Crystal & Symmetry & Case & Theory & Remark & Principal component of A(¹⁷⁷Hf) with the smallest absolute value [MHz] & Hafnium-177 hyperfine interaction tensor eigenvalue with the middle absolute value [MHz] & Largest-magnitude principal value of the ¹⁷⁷Hf hyperfine tensor [MHz] \\
\hline
monoclinic HfO2 & P21/c, #14 & carbon–tungsten complex (C_O–W_Hf), charge -1, spin 1/2, on the O site with 4 Hf at a mean 2.20 Å, about C1 symmetry, nucleus: Hf with 7 O at 2.04 to 2.27 Å, 3.43 Å from the atom with the most spin & hybrid DFT (HSE06) & hardly checked against measurements for such a metal; the isotropic part lacks core polarization & 16.0 & 16.8 & 17.6 \\